First-principles data

compound	space group	functional	least pitch of two waveguides at 633 nm [nm]
double perovskite Sr2InTaO6	-	MPB, on r2SCAN with the gap of HSE06	1152
KTaB2O6	Pmn21	MPB, on r2SCAN with the gap of HSE06	1739
barium zirconium borate (BaZr(BO3)2)	R-3c, no. 167	MPB, on r2SCAN with the gap of HSE06	1529
indium titanate (In2TiO5)	Pnma, no. 62	MPB, on r2SCAN with the gap of HSE06	908
Mg4Se3S	R3m	MPB, on r2SCAN+rVV10 with the gap of HSE06	1005
magnesium tantalate (MgTa2O6)	P42/mnm, no. 136	MPB, on r2SCAN with the gap of HSE06	947